DFT results

Compound & System & Theory & Remark & Result \\
\hline
SH on hydroxylated α-Al2O3(0001) with 15.3 bridging OH per nm² & 0.73 intact molecules per nm² & HSE06-D3//r2SCAN+rVV10 & not checked against measurements & adsorption energy (negative if bound) -0.57 eV \\
Mo(C6H6)2/a-SiO2 with 4.1 surface OH groups per nm² & 0.69 intact molecules per nm² & r2SCAN+rVV10 & this method missed its lab check; one small patch, and a learned potential made the glass; the surface is metastable, as it has a lower form & adsorption energy (negative if bound) -1.07 eV \\
BF3 on fluorinated monoclinic HfO2(-111) with 18.3 F/nm² & 0.76 intact molecules per nm² & RPBE-D3//r2SCAN+rVV10 & not checked against measurements; the surface is metastable, as it has a lower form; a bond of the surface opens & adsorption energy (negative if bound) 0.00 eV \\
Cl adatom on the Mo(110) surface with an initial O areal density of 10.7 nm⁻² & 1.12 nm² of surface per periodic cell & optB88-vdW//rev-vdW-DF2 & the same calculation in rev-vdW-DF2 missed its lab check on clean surfaces; the layer has a lower arrangement that the search missed & adsorption energy (negative if bound) -3.94 eV; change in adsorption energy from the clean surface (positive if weaker) 0.43 eV \\
dimethylaluminum chloride on Si(100)(2×1) with one H on every dimer atom & 0.85 intact molecules per nm² & rev-vdW-DF2//r2SCAN+rVV10 & not checked against measurements; counts from the monomer, though the vapour can be largely dimers & adsorption energy (negative if bound) -0.55 eV \\
H2 adsorbed on Ru(0001) precovered with 2.9 tmm per nm² & 1.02 nm² cell, tmm: trimethylenemethane & optB88-vdW//rev-vdW-DF2 & the same calculation in rev-vdW-DF2 missed its lab check on clean surfaces; an adsorbed state may be short-lived & adsorption energy (negative if bound) -0.20 eV \\